Relaxed structures from a DFT study of the reaction In-O-H* + Zr(NMe2)4 → In-O-Zr(NMe2)3* + HNMe2 (next cycle's ligand exchange; following O-H* + InMe3 → O-InMe2* + CH4 and then O-InMe2* + H2O → O-InMe(OH)* + CH4 and then O-InMe(OH)* + H2O → O-In(OH)2* + CH4; the grafted In is bonded to one O and one OH of the surface) on α-cristobalite SiO2(101) with 4.9 single silanols per nm²

They can include metastable forms, forms that only their symmetry keeps from distorting, and reference structures, such as a clean host or a free molecule. Many lattices were held, and may come from another functional. Learned potentials proposed many of the starting structures, and made any amorphous part.

A slab (6 C, 34 H, 1 In, 3 N, 66 O, 32 Si and 1 Zr atoms), relaxed in r2SCAN+rVV10 with the first 40 atoms held:
143
Lattice="12.8567 0 0 -2.0524 12.6918 0 0 0 27.5" pbc="T T F"
H 7.08 2.814 6
H 3.353 5.987 6
H -0.375 9.16 6
H 8.755 12.333 6
H 1.73 0.184 6.474
H 10.859 3.357 6.474
H 7.132 6.53 6.474
H 3.405 9.703 6.474
O 5.86 1.102 7.332
O 2.133 4.275 7.332
O 11.262 7.448 7.332
O 7.535 10.621 7.332
Si 6.589 2.542 7.355
Si 2.862 5.715 7.355
Si -0.866 8.888 7.355
Si 8.264 12.061 7.355
Si 2.254 0.294 7.843
O 9.266 0.518 7.774
Si 11.383 3.467 7.843
O 5.539 3.691 7.774
Si 7.656 6.64 7.843
O 1.812 6.864 7.774
Si 3.929 9.813 7.843
O 10.942 10.037 7.774
O 0 2.816 7.898
O 9.129 5.989 7.898
O 5.402 9.162 7.898
O 1.675 12.335 7.898
Si 5.232 0.017 8.345
O 2.383 1.84 8.29
Si 1.505 3.19 8.345
O 11.512 5.013 8.29
Si 10.634 6.363 8.345
O 7.785 8.186 8.29
Si 6.907 9.536 8.345
O 4.058 11.358 8.29
O 7.806 2.577 8.414
O 4.078 5.75 8.414
O 0.351 8.923 8.414
O 9.48 12.096 8.414
Si 1.645 8.065 8.847
Si 9.107 1.718 8.859
O 10.408 2.676 8.865
Si 5.377 4.895 8.857
O 6.683 5.847 8.866
O 2.956 9.011 8.869
Si 10.778 11.239 8.852
O -0.774 12.192 8.865
O 5.229 0.641 9.839
O 1.561 3.841 9.813
O 10.664 6.993 9.83
O 6.976 10.144 9.834
O 1.388 7.476 10.329
O 10.554 10.673 10.345
O 8.931 1.158 10.367
O 5.175 4.371 10.375
O 0.119 2.123 11.187
Si 0.882 3.55 11.237
O 9.205 5.317 11.231
Si 4.601 0.38 11.308
Si 9.996 6.732 11.27
O 5.457 8.529 11.252
Si 6.304 9.919 11.276
O 1.769 11.652 11.285
O -0.173 4.738 11.542
O 8.987 7.937 11.623
O 5.321 11.157 11.565
O 3.604 1.597 11.698
Si 1.896 7.661 11.849
Si 9.403 1.352 11.908
Si 5.636 4.566 11.916
Si 11.077 10.857 11.868
O 3.368 7.008 12.005
O -0.323 10.196 12.032
O 10.893 0.779 12.147
O 7.109 3.953 12.141
O 9.482 2.92 12.307
Si 4.873 7.491 12.343
O 2.038 9.205 12.279
O -1.648 12.418 12.272
O 5.788 0.381 12.412
Si 12.453 1.117 12.357
O 2.02 3.594 12.377
Si 8.659 4.303 12.379
O 5.738 6.126 12.364
O 11.155 6.707 12.405
O 7.432 9.864 12.433
Si 1.203 10.607 12.409
Si -0.378 5.833 12.712
Si 3.337 2.747 12.814
O 0.886 6.842 12.829
Si 8.793 9.056 12.787
O 10.025 10.099 12.835
Si 5.07 12.205 12.784
O 8.376 0.548 12.861
O 4.601 3.771 12.869
O -0.144 1.858 13.794
O 8.848 5.017 13.839
O 4.917 8.171 13.832
H 5.013 9.134 13.92
O 1.345 11.208 13.872
H 0.77 1.811 14.125
H -0.451 4.098 14.121
O -0.645 5.048 14.121
O 4.799 11.401 14.144
H 9.758 5.05 14.164
H 8.45 7.408 14.239
O 8.688 8.343 14.239
O 2.955 2.171 14.267
H -1.143 8.42 14.548
H 3.622 1.651 14.814
H 1.733 5.779 15.01
H 3.562 7.342 14.988
H -0.366 9.94 15.034
In 2.958 11.621 15.04
H 3.31 4.949 15.071
C -0.838 9.03 15.41
C 2.631 5.621 15.608
O 4.676 0.836 15.687
H 5.493 1.337 15.777
N 3.283 6.92 15.883
H 11.101 9.3 15.95
H -0.863 6.423 16.031
H 5.221 6.064 16.078
N 0.083 8.304 16.267
O 2.865 10.124 16.419
H 2.357 5.148 16.554
C 4.551 6.735 16.625
H 5.049 7.699 16.744
C -0.507 7.095 16.821
Zr 1.982 8.534 16.91
H 0.237 6.523 17.403
H 11.512 7.319 17.498
H 4.333 6.313 17.608
H 4.094 9.168 18.747
N 2.247 8.157 18.911
H 0.443 7.24 19.489
C 3.473 8.673 19.501
C 1.39 7.57 19.919
H 4.07 7.867 19.955
H 3.263 9.411 20.289
H 1.867 6.703 20.402
H 1.159 8.296 20.714

A slab (6 C, 34 H, 1 In, 3 N, 66 O, 32 Si and 1 Zr atoms), relaxed in r2SCAN+rVV10 with the first 40 atoms held:
143
Lattice="12.8567 0 0 -2.0524 12.6918 0 0 0 27.5" pbc="T T F"
H 7.08 2.814 6
H 3.353 5.987 6
H -0.375 9.16 6
H 8.755 12.333 6
H 1.73 0.184 6.474
H 10.859 3.357 6.474
H 7.132 6.53 6.474
H 3.405 9.703 6.474
O 5.86 1.102 7.332
O 2.133 4.275 7.332
O 11.262 7.448 7.332
O 7.535 10.621 7.332
Si 6.589 2.542 7.355
Si 2.862 5.715 7.355
Si -0.866 8.888 7.355
Si 8.264 12.061 7.355
Si 2.254 0.294 7.843
O 9.266 0.518 7.774
Si 11.383 3.467 7.843
O 5.539 3.691 7.774
Si 7.656 6.64 7.843
O 1.812 6.864 7.774
Si 3.929 9.813 7.843
O 10.942 10.037 7.774
O 0 2.816 7.898
O 9.129 5.989 7.898
O 5.402 9.162 7.898
O 1.675 12.335 7.898
Si 5.232 0.017 8.345
O 2.383 1.84 8.29
Si 1.505 3.19 8.345
O 11.512 5.013 8.29
Si 10.634 6.363 8.345
O 7.785 8.186 8.29
Si 6.907 9.536 8.345
O 4.058 11.358 8.29
O 7.806 2.577 8.414
O 4.078 5.75 8.414
O 0.351 8.923 8.414
O 9.48 12.096 8.414
Si 1.645 8.065 8.847
Si 9.107 1.718 8.859
O 10.408 2.676 8.865
Si 5.377 4.895 8.857
O 6.683 5.847 8.866
O 2.956 9.011 8.869
Si 10.778 11.239 8.852
O -0.774 12.192 8.865
O 5.23 0.639 9.84
O 1.56 3.839 9.814
O 10.665 6.993 9.83
O 6.981 10.147 9.832
O 1.388 7.476 10.329
O 10.553 10.672 10.344
O 8.93 1.158 10.367
O 5.176 4.374 10.377
O 0.115 2.124 11.188
Si 0.881 3.55 11.238
O 9.208 5.316 11.232
O 5.457 8.529 11.239
Si 4.599 0.38 11.308
Si 9.997 6.732 11.269
Si 6.305 9.918 11.271
O 1.763 11.654 11.285
O -0.172 4.739 11.545
O 8.986 7.935 11.622
O 5.322 11.156 11.557
O 3.607 1.6 11.696
Si 1.895 7.663 11.849
Si 9.4 1.35 11.908
Si 5.636 4.571 11.917
Si 11.074 10.856 11.867
O 3.368 7.011 12.003
O -0.326 10.195 12.033
O 10.891 0.778 12.147
O 7.109 3.959 12.145
O 9.479 2.918 12.308
Si 4.873 7.498 12.337
O 2.037 9.207 12.276
O -1.65 12.417 12.27
O 5.786 0.376 12.414
Si 12.45 1.117 12.358
O 2.019 3.591 12.379
Si 8.66 4.304 12.38
O 5.736 6.131 12.366
O 11.156 6.71 12.404
O 7.429 9.861 12.432
Si 1.2 10.607 12.409
Si -0.378 5.836 12.714
Si 3.339 2.748 12.814
O 0.887 6.844 12.83
Si 8.791 9.053 12.786
O 10.021 10.099 12.834
Si 5.07 12.199 12.78
O 8.373 0.545 12.86
O 4.6 3.775 12.869
O -0.146 1.855 13.796
O 8.854 5.019 13.84
O 4.918 8.19 13.819
H 5.008 9.156 13.904
O 1.341 11.205 13.873
H 0.767 1.806 14.127
H -0.45 4.104 14.127
O -0.647 5.054 14.124
O 4.798 11.388 14.135
H 9.766 5.049 14.162
H 8.464 7.399 14.233
O 8.685 8.338 14.237
O 2.962 2.169 14.267
H -1.129 8.336 14.607
H 3.636 1.653 14.812
H 3.334 4.972 15.019
H 1.747 5.783 15.022
H 3.57 7.359 14.967
In 2.958 11.622 15.034
H -0.358 9.868 15.06
C -0.816 8.959 15.456
C 2.666 5.626 15.588
O 4.7 0.84 15.681
H 5.524 1.335 15.734
N 3.312 6.928 15.864
H 5.268 6.1 15.997
H 11.129 9.231 16.007
H -0.797 6.355 16.105
N 0.122 8.252 16.309
O 2.868 10.133 16.421
H 2.428 5.134 16.535
C 4.598 6.746 16.574
H 5.083 7.716 16.706
C -0.442 7.041 16.883
Zr 2.026 8.527 16.927
H 0.319 6.489 17.461
H 4.409 6.298 17.551
H 11.583 7.259 17.57
H 4.092 9.34 18.704
N 2.367 8.137 18.912
H 0.715 6.987 19.531
C 3.556 8.768 19.47
C 1.626 7.433 19.937
H 4.251 8.022 19.884
H 3.298 9.466 20.28
H 2.227 6.628 20.388
H 1.33 8.111 20.752

A slab (6 C, 34 H, 1 In, 3 N, 66 O, 32 Si and 1 Zr atoms), relaxed in r2SCAN+rVV10 with the first 40 atoms held:
143
Lattice="12.8567 0 0 -2.0524 12.6918 0 0 0 27.5" pbc="T T F"
H 7.08 2.814 6
H 3.353 5.987 6
H -0.375 9.16 6
H 8.755 12.333 6
H 1.73 0.184 6.474
H 10.859 3.357 6.474
H 7.132 6.53 6.474
H 3.405 9.703 6.474
O 5.86 1.102 7.332
O 2.133 4.275 7.332
O 11.262 7.448 7.332
O 7.535 10.621 7.332
Si 6.589 2.542 7.355
Si 2.862 5.715 7.355
Si -0.866 8.888 7.355
Si 8.264 12.061 7.355
Si 2.254 0.294 7.843
O 9.266 0.518 7.774
Si 11.383 3.467 7.843
O 5.539 3.691 7.774
Si 7.656 6.64 7.843
O 1.812 6.864 7.774
Si 3.929 9.813 7.843
O 10.942 10.037 7.774
O 0 2.816 7.898
O 9.129 5.989 7.898
O 5.402 9.162 7.898
O 1.675 12.335 7.898
Si 5.232 0.017 8.345
O 2.383 1.84 8.29
Si 1.505 3.19 8.345
O 11.512 5.013 8.29
Si 10.634 6.363 8.345
O 7.785 8.186 8.29
Si 6.907 9.536 8.345
O 4.058 11.358 8.29
O 7.806 2.577 8.414
O 4.078 5.75 8.414
O 0.351 8.923 8.414
O 9.48 12.096 8.414
Si 9.105 1.721 8.844
O 10.405 2.676 8.865
Si 5.375 4.893 8.855
O 6.679 5.846 8.866
Si 1.646 8.065 8.861
O 2.958 9.012 8.867
Si 10.778 11.245 8.859
O -0.762 12.18 8.862
O 5.338 0.635 9.827
O 1.595 3.829 9.815
O 10.646 6.979 9.842
O 6.905 10.116 9.857
O 8.885 1.126 10.328
O 5.167 4.328 10.359
O 1.406 7.534 10.372
O 10.533 10.758 10.377
O 0.115 2.096 11.112
O 1.856 11.551 11.149
Si 4.616 0.309 11.218
Si 0.88 3.509 11.225
O 9.134 5.36 11.258
Si 10.004 6.73 11.304
Si 6.299 9.838 11.323
O 5.502 8.431 11.351
O 3.548 1.486 11.489
O -0.118 4.737 11.52
O 9.053 7.981 11.682
O 5.273 11.054 11.687
Si 9.45 1.358 11.829
Si 5.635 4.469 11.903
Si 1.861 7.666 11.921
Si 11.053 10.982 11.898
O 10.899 0.717 12.02
O -0.341 10.3 12.004
O 7.114 3.871 12.115
O 3.344 7.055 12.09
O 9.525 2.923 12.197
Si 1.191 10.643 12.34
O 5.745 0.358 12.4
Si 12.41 1.236 12.409
O 2.049 3.494 12.364
Si 8.656 4.273 12.367
O 5.678 6.006 12.394
O 11.156 6.623 12.432
O 1.96 9.215 12.408
O 7.457 9.892 12.444
O -1.65 12.513 12.382
Si 4.873 7.411 12.458
Si 3.347 2.597 12.646
Si 5.083 12.289 12.691
O 8.386 0.583 12.8
O 4.621 3.569 12.809
Si -0.371 5.751 12.756
Si 8.836 9.113 12.825
O 0.855 6.818 12.866
O 10.042 10.179 12.874
O -0.313 2.105 13.714
O 1.352 11.503 13.7
H 3.045 0.699 13.766
O 8.822 4.881 13.865
O 5.077 8.043 13.932
O 3.13 1.654 13.999
H -0.518 3.887 13.977
O -0.598 4.875 14.1
H 9.729 4.978 14.186
O 4.796 11.669 14.229
O 8.733 8.482 14.313
H 8.117 7.755 14.441
H 4.383 8.517 14.438
H 5.36 10.932 14.508
H 2.986 5.122 14.673
H 0.621 1.742 14.981
H 5.441 4.827 15.04
In 2.778 11.438 15.159
H -0.641 12.203 15.167
H 1.862 4.149 15.612
O 3.482 9.587 15.551
C 2.838 4.663 15.663
H 10.544 12.399 15.708
N 0.961 1.431 15.942
C -1.272 12.656 15.937
N 3.906 3.744 16.005
C 5.216 4.353 16.005
H 5.987 3.604 16.202
H 2.988 9.082 16.203
O 4.375 0.314 16.276
Zr 3.197 1.873 16.332
H 2.732 5.477 16.4
H 11.838 1.849 16.556
H 5.293 5.131 16.781
C 0.008 2.054 16.879
H 0.15 3.138 16.889
H -1.014 12.239 16.916
H 0.166 1.671 17.889
N 2.859 1.947 18.367
H 2.685 4.033 18.525
H 0.971 12.558 18.604
C 2.588 3.137 19.145
C 2.763 0.757 19.185
H 1.75 0.613 19.599
H 1.571 3.127 19.574
H 3.454 0.805 20.042
H 3.29 3.233 19.989

A slab (6 C, 34 H, 1 In, 3 N, 66 O, 32 Si and 1 Zr atoms), relaxed in r2SCAN+rVV10 with the first 40 atoms held:
143
Lattice="12.8567 0 0 -2.0524 12.6918 0 0 0 27.5" pbc="T T F"
H 7.08 2.814 6
H 3.353 5.987 6
H -0.375 9.16 6
H 8.755 12.333 6
H 1.73 0.184 6.474
H 10.859 3.357 6.474
H 7.132 6.53 6.474
H 3.405 9.703 6.474
O 5.86 1.102 7.332
O 2.133 4.275 7.332
O 11.262 7.448 7.332
O 7.535 10.621 7.332
Si 6.589 2.542 7.355
Si 2.862 5.715 7.355
Si -0.866 8.888 7.355
Si 8.264 12.061 7.355
Si 2.254 0.294 7.843
O 9.266 0.518 7.774
Si 11.383 3.467 7.843
O 5.539 3.691 7.774
Si 7.656 6.64 7.843
O 1.812 6.864 7.774
Si 3.929 9.813 7.843
O 10.942 10.037 7.774
O 0 2.816 7.898
O 9.129 5.989 7.898
O 5.402 9.162 7.898
O 1.675 12.335 7.898
Si 5.232 0.017 8.345
O 2.383 1.84 8.29
Si 1.505 3.19 8.345
O 11.512 5.013 8.29
Si 10.634 6.363 8.345
O 7.785 8.186 8.29
Si 6.907 9.536 8.345
O 4.058 11.358 8.29
O 7.806 2.577 8.414
O 4.078 5.75 8.414
O 0.351 8.923 8.414
O 9.48 12.096 8.414
Si 9.109 1.721 8.85
Si 10.776 11.238 8.847
O 10.408 2.679 8.866
Si 5.375 4.89 8.853
O 6.679 5.847 8.867
Si 1.651 8.065 8.851
O 2.956 9.019 8.868
O -0.773 12.188 8.868
O 5.261 0.689 9.814
O 1.562 3.831 9.823
O 10.659 6.996 9.832
O 6.909 10.152 9.842
O 8.956 1.132 10.349
O 5.167 4.293 10.339
O 1.46 7.473 10.343
O 10.521 10.664 10.332
O 1.859 11.614 11.144
O 0.153 2.118 11.215
Si 4.613 0.376 11.258
Si 0.924 3.542 11.27
O 9.224 5.333 11.263
Si 10.02 6.741 11.29
O 5.533 8.479 11.34
Si 6.326 9.888 11.321
O -0.111 4.734 11.619
O 3.57 1.531 11.679
O 9.019 7.948 11.665
O 5.306 11.083 11.726
Si -1.729 10.829 11.824
Si 9.48 1.361 11.865
Si 5.689 4.457 11.863
Si 1.973 7.663 11.867
O -0.262 10.168 11.867
O 7.166 3.824 12.032
O 10.943 0.732 12.121
O 3.439 7.022 12.08
O 9.587 2.924 12.239
O -1.585 12.385 12.236
O 5.816 6.015 12.265
O 2.106 9.22 12.27
Si 1.246 10.605 12.274
O 5.808 0.425 12.359
Si 12.502 1.077 12.356
O 2.076 3.554 12.401
Si 8.683 4.261 12.356
O 11.198 6.718 12.402
Si 4.981 7.387 12.414
O 7.521 9.939 12.407
Si 5.093 12.314 12.742
O 8.425 0.591 12.828
Si 3.381 2.68 12.816
O 4.676 3.658 12.84
Si -0.331 5.867 12.752
O 0.926 6.887 12.837
Si 8.848 9.092 12.806
O 10.141 10.059 12.85
O 1.321 11.322 13.685
O -0.114 1.762 13.819
O 8.757 4.885 13.852
O 5.25 7.905 13.922
H 0.802 1.734 14.143
H -0.414 4.205 14.238
O -0.595 5.154 14.196
H 9.622 5.161 14.176
O 3.022 2.077 14.268
O 8.684 8.466 14.29
O 4.758 11.758 14.263
H 7.871 7.97 14.444
H 4.703 8.591 14.379
H 5.156 10.928 14.573
H 2.129 5.251 14.668
H 3.625 1.494 14.797
H 3.786 5.848 14.873
H 0.423 8.845 14.989
In 2.608 11.252 15.224
C 2.889 5.527 15.409
H -0.509 10.286 15.398
O 3.909 9.586 15.496
C 0.089 9.472 15.824
O 4.57 0.486 15.877
H 5.448 0.876 15.942
H 3.138 4.624 15.985
N 2.422 6.588 16.28
H 0.383 6.006 16.427
H -0.564 8.866 16.467
N 1.241 9.983 16.591
Zr 2.872 8.502 16.741
C 1.251 6.229 17.062
H 0.176 11.617 17.438
H 1.44 5.365 17.717
H 0.954 7.067 17.726
C 0.781 10.754 17.75
H 4.266 10.578 18.286
H 1.633 11.134 18.321
H 0.167 10.135 18.418
N 3.557 8.627 18.662
C 4.232 9.837 19.094
H 3.056 6.704 19.343
H 5.271 9.637 19.398
C 3.557 7.61 19.695
H 3.718 10.302 19.95
H 4.581 7.334 19.988
H 3.039 7.959 20.601

A slab (6 C, 34 H, 1 In, 3 N, 66 O, 32 Si and 1 Zr atoms), relaxed in r2SCAN+rVV10 with the first 40 atoms held:
143
Lattice="12.8567 0 0 -2.0524 12.6918 0 0 0 27.5" pbc="T T F"
H 7.08 2.814 6
H 3.353 5.987 6
H -0.375 9.16 6
H 8.755 12.333 6
H 1.73 0.184 6.474
H 10.859 3.357 6.474
H 7.132 6.53 6.474
H 3.405 9.703 6.474
O 5.86 1.102 7.332
O 2.133 4.275 7.332
O 11.262 7.448 7.332
O 7.535 10.621 7.332
Si 6.589 2.542 7.355
Si 2.862 5.715 7.355
Si -0.866 8.888 7.355
Si 8.264 12.061 7.355
Si 2.254 0.294 7.843
O 9.266 0.518 7.774
Si 11.383 3.467 7.843
O 5.539 3.691 7.774
Si 7.656 6.64 7.843
O 1.812 6.864 7.774
Si 3.929 9.813 7.843
O 10.942 10.037 7.774
O 0 2.816 7.898
O 9.129 5.989 7.898
O 5.402 9.162 7.898
O 1.675 12.335 7.898
Si 5.232 0.017 8.345
O 2.383 1.84 8.29
Si 1.505 3.19 8.345
O 11.512 5.013 8.29
Si 10.634 6.363 8.345
O 7.785 8.186 8.29
Si 6.907 9.536 8.345
O 4.058 11.358 8.29
O 7.806 2.577 8.414
O 4.078 5.75 8.414
O 0.351 8.923 8.414
O 9.48 12.096 8.414
Si 10.776 11.238 8.847
Si 9.11 1.721 8.85
O 10.409 2.679 8.866
Si 5.377 4.893 8.851
O 6.681 5.847 8.866
Si 1.651 8.064 8.852
O 2.953 9.021 8.866
O -0.774 12.19 8.867
O 5.257 0.654 9.831
O 1.544 3.833 9.824
O 10.646 7.002 9.831
O 6.926 10.165 9.832
O 5.177 4.308 10.342
O 1.461 7.466 10.341
O 10.528 10.661 10.332
O 8.958 1.135 10.352
O 0.108 2.157 11.237
O 1.765 11.674 11.237
Si 4.582 0.403 11.275
Si 0.888 3.578 11.269
O 9.208 5.367 11.286
Si 10.004 6.776 11.293
O 5.488 8.518 11.301
Si 6.295 9.916 11.29
O 3.588 1.619 11.637
O -0.136 4.779 11.61
O 5.286 11.139 11.639
O 9.003 7.991 11.653
Si 11.098 10.846 11.835
Si 9.46 1.378 11.874
Si 5.688 4.517 11.865
Si 1.963 7.68 11.866
O -0.303 10.17 11.939
O 7.151 3.865 12.065
O 3.428 7.043 12.099
O 10.919 0.75 12.161
O 9.565 2.943 12.233
O 5.826 6.08 12.238
O 2.098 9.247 12.228
O -1.601 12.411 12.215
Si 1.207 10.602 12.337
O 5.759 0.414 12.403
Si 12.481 1.096 12.369
O 2.038 3.591 12.405
Si 8.675 4.289 12.376
O 11.182 6.767 12.403
Si 4.967 7.438 12.407
O 7.463 9.964 12.406
Si 5.072 12.32 12.71
O 8.389 0.611 12.826
Si 3.374 2.755 12.781
O 4.646 3.751 12.836
Si -0.35 5.909 12.753
O 0.915 6.915 12.838
Si 8.8 9.126 12.799
O 10.076 10.115 12.852
O -0.107 1.749 13.844
O 1.293 11.224 13.799
O 8.777 4.892 13.878
O 5.261 8.01 13.887
H 0.823 1.743 14.123
O 3.053 2.095 14.224
O -0.636 5.19 14.188
H 9.645 5.191 14.175
O 4.789 11.641 14.202
H -0.395 4.258 14.251
O 8.619 8.494 14.278
H 7.77 8.064 14.436
H 4.631 8.554 14.427
H 5.325 10.876 14.454
H 3.744 1.532 14.66
In 2.724 11.251 15.204
O 3.842 9.548 15.518
O 4.766 0.624 15.687
H -0.195 11.894 15.97
H 3.467 8.961 16.182
H -0.191 10.15 16.21
H 2.107 2.905 16.399
C 0.032 11.109 16.697
N 1.442 11.187 17.124
H 4.893 12.439 17.238
H 0.679 2.317 17.275
C 1.71 2.684 17.393
Zr 4.151 0.582 17.497
H -0.643 11.22 17.557
H 1.529 9.13 17.652
H 1.661 3.625 17.962
N 2.543 1.707 18.063
C 1.741 10.122 18.079
C 4.916 12.554 18.328
H 2.793 10.158 18.375
H 7.782 0.565 18.561
N 5.689 0.344 18.831
H 5.183 11.58 18.766
H 1.128 10.213 18.988
H 1.028 1.005 19.367
C 2.066 1.371 19.389
H 2.675 0.566 19.834
H 2.106 2.227 20.081
C 5.748 0.586 20.257
H 6.535 1.313 20.508
H 4.8 0.985 20.629
H 3.918 12.354 20.814
